Compound; Case; Functional; Atoms-in-molecules (AIM) charge on Br in the ground state [e]; Atoms-in-molecules (AIM) charge on Br with the core vacancy present and its charge counted [e]; Core-hole-induced increase in the adsorbate's Bader electron count (overestimates CT)
uncovered (0001) face of cobalt; "Br atom (bonded to Hf, and to 3 Co of the surface; one of 2 alike) of intact adsorbed HfBr4, 1.19 nm⁻² coverage"; r²SCAN on r²SCAN+rVV10 geometries; -0.55; -0.03; 0.63